HSE06 on r²SCAN geometries predicts that an O atom (of a hydroxyl; neighbours Ga at 1.86 Å (which has 4 O); H at 0.974 Å; 0.97 Å from the defect) at interstitial H (charge -1; as a hydroxyl; nearest metals Ga at 2.2 Å, Ga at 2.3 Å, Ga at 2.6 Å, Zn at 2.7 Å and Ga at 2.8 Å) in amorphous InGaZnO4 (cooled at 270 K/ps) (remark: such values missed their lab check; a learned potential made the glass; metals trap two of the electrons, and in HSE06 such forms are almost never as stable as charge +1; includes a lasting rearrangement of the glass; the sign means little, as η is near 1) has a ¹⁷O C_Q of -6.28 MHz and a η (EFG) of 0.94.
r2SCAN predicts that ZnO (P63mc) with Si on 2.08% of the Zn sites (8.8×10²⁰ cm⁻³) (periodic array of neutral dopants, at the undoped r2SCAN lattice) (remark: not checked against measurements) has a mean normal strain (ε$_{xx}$ + ε$_{yy}$ + ε$_{zz}$)/3 on freeing the cell of 0.095 %, a c-axis strain ε$_{c}$ for an unconstrained cell of 0.269 %, an eigenstrain perpendicular to the c axis of 0.008 %, a doping-induced linear strain coefficient β (ε = βN) of 1.08 Å^3 and a calculated band gap change due to dopant-induced lattice strain alone of -0.007 eV.
r²SCAN + a Boltzmann size-effect model predicts that L12 ScPd$_{3}$ ((111) single crystal, in-plane transport perpendicular to [10$\bar{1}$], fully diffuse surface scattering (p = 0)) (remark: not checked against measurements; its bulk resistivity comes from a calculation that missed its lab check) has a ρ(295 K) of a square wire, w = h = 5 nm of 40.7 μΩ·cm, a ρ(295 K) of a square wire, w = h = 10 nm of 26.6 μΩ·cm and a ρ(295 K) of a square wire, w = h = 20 nm of 19.1 μΩ·cm.
r²SCAN-D4//PBE0-D3(BJ) predicts that the gas-phase reaction Sc(tBu)3 → ScH(tBu)2 + Me2C=CH2 (remark: not checked against measurements; the saddle lies below the separated products) has a one-step enthalpy of the transition state relative to the reactants at 298 K of 65.1 kJ/mol.
ωB97X-D3(BJ) predicts that the gas-phase reaction Hf(CH3O)(MeCp)2(CH3) + cyclo[OSiH2OSiH2] → Hf(OSiH2OSiH2OCH3)(MeCp)2(CH3) (second reactant: a molecular model of a siloxane ring of two Si; surface modeled: silica) has a charge on the hafnium centre in the product by Hirshfeld partitioning of 0.58 e and a Hirshfeld charge of the reaction-site Si atom in the product of 0.46 e.
rev-vdW-DF2//r²SCAN+rVV10 gives HfCl4 adsorbed on a full inhibitor layer of butyl(dimethylamino)dimethylsilane (bound by SiMe2(nBu)(NMe2) + H* → SiC6H15* + C2H7N; 2.1 per nm²) on a-SiO$_{2}$ (4.1 OH/nm²) (1.45 nm² of surface per supercell) (remark: not checked against measurements; one patch of a glass that a learned potential made; the slab has a lower form) an energy of molecular adsorption, with negative values meaning bound of -0.63 eV.
r²SCAN ΔSCF on r²SCAN+rVV10 geometries predicts that a C atom (bonded to 3 H and C) of intact adsorbed EtOH on bare Ru(0001) (coverage 0.99 per nm²) (remark: not checked against measurements) has a core-level C 1s binding-energy shift (relative to C bonded to 3 H and C in gaseous EtOH, after adding the adsorbate-free surface's work function) of -1.02 eV, an initial-state part of the C 1s shift (relative to C bonded to 3 H and C in gaseous EtOH, after adding the adsorbate-free surface's work function) of 1.41 eV and a final-state (screening) part of the C 1s shift (relative to C bonded to 3 H and C in gaseous EtOH, after adding the adsorbate-free surface's work function) of -2.43 eV.
r2SCAN predicts that an O atom (neighbours Ga at 1.85 Å (which has 4 O), Zn at 1.97 Å (4 O), Zn at 2.00 Å (3 O), Zn at 2.41 Å (5 O); 3.09 Å from the defect) at an O vacancy (charge +1; the missing O was bonded to 4 Zn; nearest metals Zn at 1.5 Å, Zn at 2.0 Å, Zn at 2.0 Å, Zn at 2.9 Å and Zn at 3.5 Å) in a-Ga-Zn-O (cation ratio Ga:Zn = 1:5) (remark: not checked against measurements; a learned potential made the glass; this form is never the stable one in HSE06) has an oxygen-17 isotropic hyperfine coupling (HFC) of -18.2 MHz, a ¹⁷O hyperfine tensor eigenvalue closest to zero of -10.7 MHz, an intermediate-magnitude ¹⁷O A-tensor principal component of -10.8 MHz and a principal ¹⁷O HFCC (largest in magnitude) of -33.1 MHz.
r2SCAN predicts that a regular Si-Si bond near the interface of SiO2 on Si0.75Ge0.25(001) strained to Si (1.6 Å into the Si0.75Ge0.25 from interface 1, total charge 0, reaction: Si-Si + NH3 → Si-NH2 + H-Si) (remark: one path at one site in one model; the start differs between HSE06 and r2SCAN; only H's modes are counted; not checked against measurements) has a vibrational zero-point term in the forward activation barrier for ¹H of -0.168 eV, a zero-point energy correction to the forward activation energy, with deuterium of -0.119 eV, a ZPE(transition state) − ZPE(final state) for hydrogen of -0.061 eV, a ZPE correction to the reverse activation energy (D) of -0.043 eV, a zero-point vibrational energy (ZPVE) correction to the energy of reaction, with H of -0.107 eV and a reaction-energy shift from zero-point motion for ²H of -0.076 eV.
scalar-relativistic CCSD(T) predicts that the Rb–Mo pair (neutral atoms, isolated) (lowest electronic state found, relative to the separated-atom limit) (remark: not checked against measurements) has a two-body interaction energy at 1.6 Å separation of 18.06 eV, a two-body interaction energy at 1.8 Å separation of 8.504 eV and a two-body interaction energy at 2 Å separation of 4.208 eV.
HSE06 predicts that the monoclinic P21/c phase of ZrO$_{2}$ with 12.5% substitutional Nb on the cation sublattice, compensated by vacancies on 3.12% of the same sublattice (zero external stress, random alloy modelled by one Zr$_{27}$Nb$_{4}$O$_{64}$ SQS) (remark: not checked against measurements) has an average ion-clamped dielectric constant ε$_{∞}$ of 4.60.
r2SCAN predicts that an O atom (bonded to 2 In, 1 Ga and 1 Zn; 3.86 Å from the defect) at an O vacancy (charge 0; the missing O was bonded to 1 In, 1 Ga and 1 Zn; nearest metals Zn at 1.7 Å, In at 2.0 Å, Ga at 2.6 Å, Zn at 3.2 Å and Ga at 3.6 Å) in amorphous 1:3:2 indium-gallium-zinc oxide (remark: not checked against measurements; a learned potential made the glass; with the core hole its sign may differ) has an O 1s binding energy shift in the initial-state approximation, relative to the O mean in the pristine film of 0.23 eV and an initial-state ΔBE(O 1s) vs. the same atom without the defect of -0.21 eV.
transition-state theory on PBE0-D3(BJ) gives the gas-phase reaction Zn(NHMe)2 → ZnH(NHMe) + HN=CH2 (remark: not checked against measurements) a common logarithm of the unimolecular rate coefficient in the high-pressure limit (s⁻¹), 200 °C of -7.0, a common logarithm of the unimolecular rate coefficient in the high-pressure limit (s⁻¹), 300 °C of -3.4 and a common logarithm of the unimolecular rate coefficient in the high-pressure limit (s⁻¹), 400 °C of -1.0.
rev-vdW-DF2//r²SCAN+rVV10 gives aniline adsorbed on fluorinated β-Ga2O3(010), with 2.9 terminal F and 8.7 bridging F per nm² (coverage 0.73 per nm², intact) (remark: not checked against measurements; the surface is metastable, as it has a lower form; a bond of the surface opens) an E$_{slab}$+ads − E$_{slab}$ − E$_{ads}$,free of -2.02 eV.
HSE06 predicts that Gd-doped wurtzite Al$_{0.75}$Sc$_{0.25}$N with Gd on 12.5% of cation sites (zero external stress, random alloy modelled by one Al$_{30}$Sc$_{12}$Gd$_{6}$N$_{48}$ SQS) has a low-frequency dielectric constant for E ⊥ c, clamped cell of 9.97 and a low-frequency dielectric constant for E ∥ c, clamped cell of 14.11.
rev-vdW-DF2 gives the reaction 2 Ni(PF3)4(g) + SiH3N(CH3)2(g) → Ni2Si(s) + 8 PF3(g) + CH3NCH2(g) + 2 H2(g) (remark: this method missed its lab check, putting depositions too far uphill) a reaction energy (electronic) of 3.48 eV, a Gibbs reaction energy at 200 °C, all gases at 1 bar each of -2.92 eV, a Gibbs reaction energy at 300 °C, all gases at 1 bar each of -4.10 eV and a Gibbs reaction energy at 400 °C, all gases at 1 bar each of -5.25 eV.
harmonic transition-state theory on rev-vdW-DF2 gives the reaction Mo(CH3C(CH2)(CH3)N)* → Mo* + CH3C(CH2)(CH3)N* on Mo(111) (remark: this method missed its lab check on barriers) a log10 k$_{f}$(200 °C) in s⁻¹ of 4.7, a log10 k$_{f}$(300 °C) in s⁻¹ of 6.2, a log10 k$_{f}$(400 °C) in s⁻¹ of 7.2 and a lg(k$_{rev}$/s⁻¹) at 300 °C, site-normalised, unit coverages of 7.1.
rev-vdW-DF2//r²SCAN+rVV10 predicts that the reaction O-H* + Ru(tmm)(CO)3 → O-Ru(CO)3(tmm·H)* (Ru(tmm)(CO)3 = tricarbonyl(trimethylenemethane)ruthenium) at a full inhibitor layer of (dimethylamino)trimethylsilane (bound by SiMe3(NMe2) + H* → SiC3H9* + C2H7N; 3.9 per nm²) on a-Ta$_{2}$O$_{5}$ (4.7 OH/nm²) (1.27 nm² of surface per supercell) (remark: not checked against measurements; a structure isn't fully relaxed; from a constrained structure, not a true saddle; one patch of a glass that a learned potential made; the slab has a lower form) has an energy of the transition state with respect to the separated reactants of 5.85 eV, a transition-state energy relative to the adsorbed state of 6.33 eV and an inhibitor-induced shift in transition-state energy (inhibited minus uninhibited surface, each at its best site) of 5.51 eV.
PBE0-D3(BJ) predicts that the gas-phase reaction SnMe3(Me-amd) → SnMe3 + Me-amd (Me-amd: N,N'-dimethylacetamidinato) (remark: not checked against measurements) has a bond strength as the dissociation enthalpy at T = 298 K of 291.0 kJ/mol and a reaction entropy ΔS$_{r}$ (298 K, 1 bar) of 187 J/(mol K).
ωB97M-V//r²SCAN+rVV10 gives the reaction NH2* + BuSH → SBu* + NH3 (BuSH = butanethiol) on Si(100)-(2×1), with one NH2 and one H on each dimer, and every NH2 on the same side of the row (1.18 nm² cell) (remark: not checked against measurements) an adsorbed-product state energy with respect to the isolated reactants of -0.84 eV, a reaction energy from the separated reactants to the separated products of -0.48 eV and an E$_{des}$ of the gaseous product of 0.36 eV.
ωB97X-D3(BJ) gives gaseous BCl2(StBu)⁻ (doublet, anion of: (tert-butanethiolato)dichloroborane) a central atom–ligand distance d(B–Cl) of 1.847 Å, a R_B–S of 1.821 Å, a chlorine–boron–chlorine angle of 111 degrees and a bond angle ∠(Cl–B–S) of 120 degrees.
rev-vdW-DF2 gives Ti$_{7}$Cl$_{16}$ [Pnnm] (remark: open d shells are described poorly without a U) a top of the phonon spectrum, neglecting LO/TO splitting of 406 1/cm, a zero-point vibrational energy (ZPVE) of 0.039 eV/atom and a vibrational entropy S$_{vib}$(298 K), per mol f.u. of 669.6 J/(mol K).
a collision-limit estimate on ωB97M(2)//PBE0-D3(BJ) gives the gas-phase reaction PH2F → PH2 + F (remark: not checked against measurements) a log10 k$_{∞}$ (s⁻¹), upper bound, 200 °C of -34.3, a log10 k$_{∞}$ (s⁻¹), upper bound, 300 °C of -25.4 and a log10 k$_{∞}$ (s⁻¹), upper bound, 400 °C of -19.1.
r2SCAN predicts that H$_\text{i}$ in hafnon (hafnium silicate) (spin-polarized, total moment 0 μB at charge state +1 and 1 μB at charge state 0) (remark: one charge is never the lowest (negative U)) has a mass-weighted atomic displacement between the relaxed +1 and 0 charge states of 3.54 amu^½ Å and a largest single-atom relaxation between charge states +1 and 0 of 0.78 Å.